DFT results

[MACE-MPA-0 (machine-learned potential)] La2CrVO6 (lanthanum chromium vanadium oxide) in R-3, rhombohedral (remark: not the ground state): volume = 12 Å^3/atom
[r²SCAN+D3(BJ)] BTaO4 in I41/amd (remark: without LO-TO splitting): top zone-centre optical mode = 1011 cm⁻¹